Compound	Space group	Functional	Remark	Result
germanium carbide (GeC)	R3̄m, no. 166	HSE06@PBE	-	calculated band gap 1.2 eV
Sn₃S	P6₃22, no. 182	WC	doubtful	density of states within about 0.2 eV of the Fermi level 0.516 states/eV per atom
VTe₅	Cmcm, no. 63	BEEF-vdW	-	magnetic moment 0.2 μB/atom
MgCdZnTe3	P63mc	HSE06	-	volume 33 Å³/atom
Ag₄Au₅Zn	P2/m, no. 10	HSE03+SOC	-	calculated band gap 0.0 eV
RaSr₂Cd₆As₆	P3̄1m, no. 162	PET-MAD-S 1.6 (machine-learned potential)	-	formation energy -0.7 eV/atom
Er2Zr2O7	C2/m	HSE06	-	calculated band gap 5.7 eV
Y2ZnPtO6	C2/m	TASK	-	calculated band gap 2.5 eV